First-principles data

formula & symmetry & functional & theoretical bandgap difference (lowest direct − fundamental, DD-RSH-CAM) [eV] \\
\hline
Mg2SiO4 & Fd-3m & DD-RSH-CAM & 0.03 \\
Ca3 O8 P2 & R-3m, #166 & DD-RSH-CAM & 0.00 \\
Lu1 Rb1 Se3 Zn1 & Cmcm, #63 & DD-RSH-CAM with spin-orbit coupling & 0.10 \\
ordered Hg0.25Cd0.75Te & I-42m, #121 & DD-RSH-CAM with spin-orbit coupling & 0.00 \\